Sc on Hf's site next to interstitial H in HfZrO4 (Pc) (polar orthorhombic phase, Hf and Zr in alternate (001) planes, charge -2, atom: O with 2 Zr at 2.10 to 2.40 Å, 1 Sc at 2.14 Å, 1 Hf at 2.22 Å and 3 O at 2.49 to 2.55 Å, 2.1 Å from the defect) was studied in r2SCAN ΔSCF (remark: such values missed their lab check), where its O 1s core-level shift relative to the same site in the perfect crystal equals -0.56 eV, its O 1s core-level binding energy shift relative to the average over O sites in the perfect crystal equals -0.78 eV, its initial-state component of the oxygen 1s XPS chemical shift, referenced to the same crystallographic site in the defect-free host equals -0.40 eV and its final-state contribution to the O 1s core-level shift relative to the same site in the perfect crystal equals -0.16 eV.

Within CCSD(T)//ωB97X-D3(BJ), the gas-phase protolysis Ti(CH3)Cl3 + (CH3)2NNH2 → Ti(CH3N(CH3)NH)(CH3)Cl2 + HCl (remark: the same calculation in ωB97M-V missed its lab check on activation energies; its basis overbinds saddles with such heavy atoms, so the barrier is probably too low) is found to have an enthalpy of activation at 298 K (singlet pathway, from separated reactants) of 18.0 kJ mol⁻¹.